Q: What does DFT (r2SCAN) give for a free-standing [10-10] nanowire (d = 1.23 nm) of tantalum nitride in P-6m2, hexagonal (56-atom Ta28N28 repeat unit)?
A: The fractional coordination loss 1 − ⟨Z⟩/Z_bulk of the ideal cut (neighbors within 2.67 Å) is 19 % and the proportion of under-coordinated atoms in the unrelaxed, as-cut geometry is 50 %.

Task: estimate the DFT (r2SCAN) result for a free-standing [110] nanowire (d = 0.48 nm) of silver in Fm-3m, cubic (periodic cell containing 3 atoms).
Answer: fractional coordination loss 1 − ⟨Z⟩/Z_bulk of the ideal cut (neighbors within 3.48 Å) 56 % and proportion of under-coordinated atoms in the unrelaxed, as-cut geometry 100 %

Q: What does DFT (r2SCAN) give for a free-standing 0.42 nm diameter [110] nanowire of CoSi in P213 (8 atoms per repeat, as Co4Si4)?
A: The fractional coordination loss 1 − ⟨Z⟩/Z_bulk of the ideal cut (neighbors within 2.75 Å) is 58 % and the proportion of under-coordinated atoms in the unrelaxed, as-cut geometry is 100 %.

Task: estimate the DFT (r2SCAN) result for a free-standing [010] nanowire (d = 1.03 nm) of platinum silicide in Pnma, orthorhombic (20-atom Pt10Si10 repeat unit).
Answer: fractional coordination loss 1 − ⟨Z⟩/Z_bulk of the ideal cut (neighbors within 2.9 Å) 24 % and proportion of under-coordinated atoms in the unrelaxed, as-cut geometry 65 %

Q: What does DFT (r2SCAN) give for a free-standing [100] nanowire (d = 0.8 nm) of copper dialuminide in I4/mcm, tetragonal (21-atom Al14Cu7 repeat unit)?
A: The fractional coordination loss 1 − ⟨Z⟩/Z_bulk of the ideal cut (neighbors within 3.06 Å) is 32 % and the proportion of under-coordinated atoms in the unrelaxed, as-cut geometry is 76 %.

Q: What does DFT (r2SCAN) give for a free-standing [100] nanowire (d = 0.46 nm) of tantalum in Im-3m, cubic (periodic cell containing 3 atoms)?
A: The fractional coordination loss 1 − ⟨Z⟩/Z_bulk of the ideal cut (neighbors within 3.44 Å) is 62 % and the proportion of under-coordinated atoms in the unrelaxed, as-cut geometry is 100 %.

Q: What does DFT (r2SCAN) give for a free-standing 0.62 nm diameter [100] nanowire of W in Im-3m (6 atoms per repeat)?
A: The fractional coordination loss 1 − ⟨Z⟩/Z_bulk of the ideal cut (neighbors within 3.3 Å) is 43 % and the proportion of under-coordinated atoms in the unrelaxed, as-cut geometry is 100 %.

Task: estimate the DFT (r2SCAN) result for a free-standing 0.61 nm diameter [100] nanowire of NiSi2 in Fm-3m (12 atoms per repeat, as Ni4Si8).
Answer: fractional coordination loss 1 − ⟨Z⟩/Z_bulk of the ideal cut (neighbors within 2.8 Å) 36 % and proportion of under-coordinated atoms in the unrelaxed, as-cut geometry 92 %